Calculated properties

G0W0 from HSE06 run on Ge5Rh3 [P21/c], start: HSE06 finished: lowest direct HSE06+G0W0 bandgap = 0.53 eV, minimum direct gap minus fundamental gap (G0W0 on HSE06) = 0.13 eV
G0W0 from HSE06 run on AgGaHg2Te4 [I-42m], start: HSE06 finished: lowest direct HSE06+G0W0 bandgap = 0.76 eV, minimum direct gap minus fundamental gap (G0W0 on HSE06) = 0.00 eV
G0W0 from HSE06 run on hafnium triselenide (HfSe3) [P21/m], start: HSE06 finished: lowest direct HSE06+G0W0 bandgap = 1.41 eV, minimum direct gap minus fundamental gap (G0W0 on HSE06) = 0.41 eV
G0W0 from HSE06 run on chalcopyrite cadmium silicon arsenide, start: HSE06 finished: lowest direct HSE06+G0W0 bandgap = 1.66 eV, minimum direct gap minus fundamental gap (G0W0 on HSE06) = 0.00 eV [observed: band gap = 1.55 eV (chalcopyrite)]